Simulation summary

MgPSe3, sheet by DFT-LDA -> VBM depth below vacuum 6.09 eV
In4Se3S (Pm, monoclinic), two-dimensional (2D) nanosheet, layer number N = 1 by DFT-LDA (remark: doubtful) -> VBM depth below vacuum 6.17 eV